DFT results

Task: estimate the PET-MAD-S 1.6 (machine-learned potential) result for Zn2SbBr (I-42d).
Answer: elastic constant C44 17.91 GPa and Poisson's ratio (Hill average) 0.297

Q: What does PET-MAD-S 1.6 (machine-learned potential) give for MgCdZn2O4 (R3m)?
A: The elastic constant C44 is 23.40 GPa, the Poisson's ratio (Hill average) is 0.383, the longitudinal speed of sound in a polycrystal is 5.628 km/s, the transverse speed of sound in a polycrystal is 2.450 km/s and the elastic Debye temperature is 352.1 K.

Q: What does PET-OMat-S (machine-learned potential) give for V3Mo3N4 (P4mm)?
A: The elastic constant C44 is 79.15 GPa, the Poisson's ratio (Hill average) is 0.313, the longitudinal speed of sound in a polycrystal is 7.456 km/s, the transverse speed of sound in a polycrystal is 3.888 km/s and the elastic Debye temperature is 591.3 K.

Q: What does MACE-MPA-0 (machine-learned potential) give for ScAg5Si (scandium silver silicide) (P4/mmm)?
A: The elastic constant C44 is 23.72 GPa, the Poisson's ratio (Hill average) is 0.369, the longitudinal speed of sound in a polycrystal is 3.658 km/s, the transverse speed of sound in a polycrystal is 1.669 km/s and the elastic Debye temperature is 211.2 K.

Q: What does MACE-MPA-0+D3(BJ) (machine-learned potential) give for Na7TaO6 (sodium tantalum oxide) (R3)?
A: The elastic constant C44 is 43.17 GPa and the Poisson's ratio (Hill average) is 0.341.

Task: estimate the CHGNet 0.3.0 (machine-learned potential) result for CrNiO3 (R-3).
Answer: elastic constant C44 46.49 GPa, Poisson's ratio (Hill average) 0.359, longitudinal speed of sound in a polycrystal 5.866 km/s, transverse speed of sound in a polycrystal 2.753 km/s and elastic Debye temperature 428.9 K

Q: What does PET-OMAD-S (machine-learned potential) give for the Ti-Pt-Al compound TiPtAl5 (P4/mmm)?
A: The elastic constant C44 is 54.13 GPa, the Poisson's ratio (Hill average) is 0.305, the longitudinal speed of sound in a polycrystal is 5.747 km/s, the transverse speed of sound in a polycrystal is 3.046 km/s and the elastic Debye temperature is 400.6 K.

Q: What does EAM (force field) give for the Co-Pt compound CoPt5 (P4/mmm)?
A: The elastic constant C44 is 86.25 GPa, the Poisson's ratio (Hill average) is 0.383, the longitudinal speed of sound in a polycrystal is 4.241 km/s, the transverse speed of sound in a polycrystal is 1.844 km/s and the elastic Debye temperature is 255.3 K.

Task: estimate the DFT-PBEsol result for the In-Al-Bi compound InAl3Bi4 (P3m1).
Answer: elastic constant C44 15.85 GPa, Poisson's ratio (Hill average) 0.298, longitudinal speed of sound in a polycrystal 3.230 km/s, transverse speed of sound in a polycrystal 1.732 km/s and elastic Debye temperature 178.8 K

Task: estimate the DFT (LDA) result for the V-Zn compound VZn3 (Pm-3m).
Answer: elastic constant C44 105.1 GPa, Poisson's ratio (Hill average) 0.272, longitudinal speed of sound in a polycrystal 5.684 km/s, transverse speed of sound in a polycrystal 3.180 km/s and elastic Debye temperature 449.5 K

Q: What does SevenNet-0 (machine-learned potential) give for Be2Zn3SSe4 (R3m)?
A: The elastic constant C44 is 25.81 GPa, the Poisson's ratio (Hill average) is 0.304, the longitudinal speed of sound in a polycrystal is 4.830 km/s, the transverse speed of sound in a polycrystal is 2.561 km/s and the elastic Debye temperature is 311.3 K.

Q: What does GFN1-xTB (tight binding) give for SnSi5 (I-4m2)?
A: The elastic constant C44 is 42.09 GPa, the Poisson's ratio (Hill average) is 0.302, the Vickers hardness (empirical estimate) is 5.567 GPa, the longitudinal speed of sound in a polycrystal is 6.518 km/s, the transverse speed of sound in a polycrystal is 3.468 km/s and the elastic Debye temperature is 403.4 K.

Q: What does PET-MAD-S 1.6 (machine-learned potential) give for ZnAlAsS (R3m)?
A: The elastic constant C44 is 33.91 GPa, the Poisson's ratio (Hill average) is 0.267, the longitudinal speed of sound in a polycrystal is 5.521 km/s, the transverse speed of sound in a polycrystal is 3.112 km/s and the elastic Debye temperature is 371.5 K.

Task: estimate the PET-OMAD-S (machine-learned potential) result for chalcopyrite magnesium germanium arsenide.
Answer: elastic constant C44 32.48 GPa, Poisson's ratio (Hill average) 0.305, longitudinal speed of sound in a polycrystal 4.593 km/s, transverse speed of sound in a polycrystal 2.431 km/s and elastic Debye temperature 278.0 K

Q: What does PET-MAD-S 1.6 (machine-learned potential) give for PbCd4SeTe4 (I4/mmm)?
A: The elastic constant C44 is 20.25 GPa, the Poisson's ratio (Hill average) is 0.288, the longitudinal speed of sound in a polycrystal is 3.330 km/s, the transverse speed of sound in a polycrystal is 1.818 km/s and the elastic Debye temperature is 197.8 K.

Task: estimate the PET-OMat-S (machine-learned potential) result for Ti6PtTe2 (titanium platinum telluride) (P-62m).
Answer: elastic constant C44 52.09 GPa, Poisson's ratio (Hill average) 0.329, longitudinal speed of sound in a polycrystal 4.914 km/s, transverse speed of sound in a polycrystal 2.480 km/s and elastic Debye temperature 314.1 K

Q: What does PET-OMAD-S (machine-learned potential) give for the Na-Li-Be-Bi compound NaLiBe2Bi2 (P-3m1)?
A: The elastic constant C44 is 5.12 GPa and the Poisson's ratio (Hill average) is 0.349.

Task: estimate the PET-OMat-S (machine-learned potential) result for FeNiF6 (iron nickel fluoride) (R-3).
Answer: elastic constant C44 58.31 GPa, Poisson's ratio (Hill average) 0.152, longitudinal speed of sound in a polycrystal 5.005 km/s, transverse speed of sound in a polycrystal 3.207 km/s and elastic Debye temperature 452.8 K

Q: What does PET-OMAD-S (machine-learned potential) give for the Mg-Rh-Ag compound Mg4RhAg (P4/mmm)?
A: The elastic constant C44 is 57.38 GPa, the Poisson's ratio (Hill average) is 0.266, the longitudinal speed of sound in a polycrystal is 4.734 km/s, the transverse speed of sound in a polycrystal is 2.673 km/s and the elastic Debye temperature is 339.5 K.

Task: estimate the PET-OMat-S (machine-learned potential) result for TbNbSi (P4/nmm).
Answer: elastic constant C44 52.36 GPa and Poisson's ratio (Hill average) 0.373

Q: What does PET-MAD-S 1.6+D3(BJ) (machine-learned potential) give for AgCuAl2Se4 (I-4)?
A: The elastic constant C44 is 28.67 GPa, the Poisson's ratio (Hill average) is 0.348, the longitudinal speed of sound in a polycrystal is 4.325 km/s, the transverse speed of sound in a polycrystal is 2.088 km/s and the elastic Debye temperature is 246.9 K.

Q: What does PET-OMAD-S (machine-learned potential) give for Al2S2Se (I41md)?
A: The elastic constant C44 is 22.58 GPa, the Poisson's ratio (Hill average) is 0.205, the longitudinal speed of sound in a polycrystal is 4.567 km/s, the transverse speed of sound in a polycrystal is 2.781 km/s and the elastic Debye temperature is 316.8 K.

Q: What does EAM (force field) give for the Ti-Cu compound TiCu2 (P6/mmm)?
A: The elastic constant C44 is 24.55 GPa, the Poisson's ratio (Hill average) is 0.316, the longitudinal speed of sound in a polycrystal is 4.830 km/s, the transverse speed of sound in a polycrystal is 2.504 km/s and the elastic Debye temperature is 346.0 K.

Q: What does SevenNet-l3i5 (machine-learned potential) give for the Sc-Cu compound Sc4Cu3 (R-3m)?
A: The elastic constant C44 is 34.15 GPa, the Poisson's ratio (Hill average) is 0.357, the longitudinal speed of sound in a polycrystal is 5.160 km/s, the transverse speed of sound in a polycrystal is 2.431 km/s and the elastic Debye temperature is 303.7 K.